When Ga3NP2 (100) in I-4m2, #119 (5.5 Å slab) is calculated with GGA-PBEsol, the IP is 5.0 eV.
When In2BaTe4 (100) in I422, #97 (12.7 Å slab) is calculated with HISS, the IP is 6.2 eV.
We ran r²SCAN on ordered K0.5Li0.5CuCl2 (001) in I222, #23 (16.0 Å slab) and found that its IP is 5.3 eV.
We ran HSE on HgRbBr3 (001) in C2/m, #12 (15.3 Å slab) and found that its IP is 7.1 eV.
When La2OSe2 (110) in Cmc2_1, #36 (16.1 Å slab) is calculated with r²SCAN, the IP is 5.1 eV.
We ran r²SCAN on the (110) surface of Tl4InBr5 in I4/m (22.0 Å film) and found that its IP is 5.0 eV.
We ran r²SCAN on InRuO4 (001) in P2/c, #13 (7.8 Å slab) (remark: not the ground state) and found that its IP is 5.8 eV.
When Ga5N2P2Sb (11-20) in R3m, #160 (3.6 Å slab) is calculated with HSE (remark: doubtful: this k-mesh is coarse for a metal), the IP is 5.8 eV.